a-InGaZnO (In:Ga:Zn = 1:4:1), O vacancy holding one H (charge 0; as H on metal; the missing O was bonded to 1 In and 2 Ga; nearest metals Ga at 1.7 Å, Ga at 2.1 Å, In at 3.0 Å, Ga at 3.2 Å and Ga at 3.3 Å) / DFT (r2SCAN) (remark: not checked against measurements; a learned potential made the glass; it may ionize in a larger cell; this form is never the stable one in HSE06) / RMS field spread σB of the whole In, Ga and H EPR hyperfine pattern about its center of gravity 745.5 mT / standard deviation σ of the entire In, Ga and H hyperfine pattern in ESR after removing the nucleus with the largest contribution 21.1 mT / fractional spin participation ratio in a supercell of approximately 170 atoms 0.027
gaseous MoCl2(NCMe), name: (acetonitrile)dichloromolybdenum / binary-encounter-Bethe (BEB) theory on G0W0 levels//ωB97X-D3(BJ) (remark: not checked against measurements) / total electron-impact ionization cross section at 70 eV 18.7 Å² / total electron-impact ionization cross section at 100 eV 18.1 Å² / total electron-impact ionization cross section at 200 eV 14.3 Å² / total electron-impact ionization cross section at 500 eV 8.35 Å² / total electron-impact ionization cross section at 1000 eV 5.05 Å²
zinc blende ZnO with Li on 16.7% of the cation sites and Al on 16.7% of the cation sites, stress-free, one quasi-random Zn32Li8Al8O48 cell / DFT-PBEsol (remark: not checked against measurements) / a-axis lattice constant 4.477 Å
bilayer of GaSe-type GaInS2 (S-In-Ga-S from the bottom) on PtSe2 in AbC BaaB stacking, sites lettered from the bottom, anions in capitals, strained to a common lattice / HSE06 on r2SCAN+rVV10 geometries (remark: not checked against measurements) / vacuum-aligned VBM at Γ (upper-side vacuum) -5.674 eV / VBM weight on layer 1 from the bottom 100 % / VBM weight on layer 2 from the bottom 0.00 % / EC − E_vac (vacuum above, CBM at k = Γ + 0.44(M − Γ)) -3.715 eV / layer 1 contribution to the CBM (layers counted from the bottom) 95 % / layer 2 contribution to the CBM (layers counted from the bottom) 5 %
OH/H-terminated Si0.5Ge0.5(100) (OH on Si and H on Ge of each dimer, alternating sides along the row), Si atom (in SiH3; bonded to 3 H, and to O of the surface) of reacted Si2H6 (split into SiH3 (on Si) and H4OSi (with OH from the slab, with no bond to the surface)), coverage 0.82 per nm² / r2SCAN+rVV10 (remark: one random arrangement of the alloy; other products may be lower) / d_Si-H 1.48 Å / r(Si_ads–O_surf) 1.66 Å / z − z(top heavy atom of the adsorbate-free surface) 3.0 Å
initially clean monoclinic HfO2(-111) with 0.8 S per nm² substituted for O, recoil ejection of S from the surface, kick along the outward normal to the S atom, which has 3 S-Hf bonds to the surface and is outermost, 1.31 nm² cell at 0 K, one trajectory after a recoil of 8.819 eV / r2SCAN molecular dynamics / normal component of the S kinetic energy after 7.54 fs 7.79 eV / normal component of the S kinetic energy after 15.91 fs 5.68 eV / normal component of the S kinetic energy after 24.18 fs 3.89 eV / normal component of the S kinetic energy after 36.7 fs 2.23 eV / normal component of the S kinetic energy after 52.91 fs 1.46 eV / normal component of the S kinetic energy after 70.91 fs 1.09 eV
alpha-CaF2, point defect Y_Ca, net spin 1 μB at charge 0 and 0 μB at charge -1, in a metastable form at charge -1 / hybrid DFT (HSE06) (remark: one charge is never the lowest (negative U); one charge would lose its carrier to a band; such values missed their lab check) / E_rel (q = 0, from the q = -1 geometry) 1.48 eV / HR factor, q = 0, starting at the q = -1 geometry 36 / effective vibrational energy ħΩ of the charge 0 state along the 0/-1 configuration coordinate 34 meV / effective vibrational energy ħΩ of the charge -1 state along the 0/-1 configuration coordinate 35 meV / 0 K emission peak width (FWHM) for capture of a VBM hole by the -1 charge state 0.63 eV
wurtzite GaN [P6_3mc, no. 186], (F_N + P_N) complex, charge +1, spin 1/2, about C1 symmetry, nucleus: N with 4 Ga at 1.92 to 1.96 Å, 3.43 Å from the atom with the most spin, mean of 2 alike / PBEsol on HSE06 geometries (remark: this charge is never the stable one; the sign means little, as η is near 1) / quadrupolar coupling constant CQ for nitrogen-14 0.32 MHz
reaction IrCp(CO)2* → Ir(CO)2* + (Cp)* on Ir(111) precovered with 1.2 (Cp) per nm², 1.61 nm² cell / harmonic transition-state theory on r2SCAN+rVV10//rev-vdW-DF2 (remark: the same calculation in rev-vdW-DF2 missed its lab check on clean surfaces' barriers; may be too fast, as any rise to the separated fragments isn't counted) / log10 of the probability of reaction per impinging gas molecule at 300 °C, provided the layer does not block it 0.0
trigonal Al3 Pd2 [P-3m1, no. 164], unsupported 1.48-nm-thick nanosheet with (11-20) faces, made, 7 atomic layers / DFT (r2SCAN) / relaxed d_1,2 (top layer = 1) 2.065 Å / relaxed d_2,3 (top layer = 1) 2.108 Å / relaxed d_3,4 (top layer = 1) 2.106 Å
MoI4 + CH3OH → MoH(CH3O)I4 (gas phase, oxidative addition) / ωB97M-V//ωB97X-D3(BJ) (remark: this method missed its lab check on activation energies; spin-contaminated) / ΔH‡(298 K) relative to separated reactants on the singlet surface 201.1 kJ/mol
a-InGaZnO (In:Ga:Zn = 3:2:1), O atom (bonded to 3 Ga; to 1 In and 2 Ga without the defect; 1.95 Å from the defect) at interstitial H (charge -1; as a hydroxyl; nearest metals Ga at 2.4 Å, Ga at 2.5 Å, In at 2.6 Å, In at 2.9 Å and Ga at 3.3 Å) / HSE06 on r2SCAN geometries (remark: such values missed their lab check; a learned potential made the glass; metals trap two of the electrons, and in HSE06 such forms are almost never as stable as charge +1) / C_Q(¹⁷O) 3.89 MHz
cubic Y2O3 [Ia-3], Ge on Y's site next to N on O's site, charge +1, spin 1/2, on the Y site with 6 O at a mean 2.28 Å, about C1 symmetry, nucleus: O with 1 Ge at 1.83 Å and 3 Y at 2.38 to 2.48 Å, 2.84 Å from the atom with the most spin / hybrid DFT (HSE06) / a_iso(¹⁷O) -5.46 MHz / electron–nuclear dipolar coupling constant T for ¹⁷O (A∥ = A_iso + 2T) -3.77 MHz / quadrupolar coupling constant χ of oxygen-17 -5.02 MHz / quadrupolar asymmetry parameter ηQ 0.18 / N↑ − N↓ in the atom's Voronoi cell 0.020 electrons / l = 0 projected spin population in the atom's PAW sphere 0.001 electrons
GaSe/Al2Se3 heterobilayer with polar α-In2Se3-type Al2Se3, 1×1 on 1×1 cells, the polar layer strained to fit, the polar layer's dipole away from GaSe, which lies on its sixfold side / rev-vdW-DF2 (remark: not checked against measurements) / energy of the valence band top measured from the vacuum level above -5.890 eV / EC − E_vac,top -4.981 eV
TaN(001)/amorphous Al2O3/TaN(001), O atom (bonded to 4 Al at 1.87 to 2.10 Å; 5.4 Å into the amorphous Al2O3 from the electrode's outer plane) in a stack / PBEsol ΔSCF on r2SCAN geometries (remark: atoms' shifts narrowly missed their lab check; one small model of the interface; the stack has a lower, rebuilt form; the shift's zero is unsure by a few tenths of an eV) / O 1s binding energy shift relative to the average in amorphous Al2O3 at 3 to 5.5 Å from the metal -0.02 eV / initial-state part of the O 1s XPS chemical shift, measured from the mean peak position 3–5.5 Å away from the metal in the amorphous Al2O3 0.00 eV / core-hole screening contribution to the O 1s shift with respect to the average line in the amorphous Al2O3 between 3 and 5.5 Å from the metal -0.02 eV
an extra In atom in amorphous Mo2C, relaxed from the largest voids, mean over sites / PBEsol on r2SCAN geometries (remark: not checked against measurements; a learned potential made the glass) / solution energy referenced to bulk In 2.02 eV